Simulation summary

Y₆PAs₅ in C2/m, Ba(Y) defect (site 1 of 2), 1 in every 18 substituted / r2SCAN meta-GGA / energy of substitution 2.47 eV
CaScTiPt₂ in I4̄m2, Ta(Sc) defect, 1 in every 5 substituted / DFT (PBEsol) / energy of substitution 1.11 eV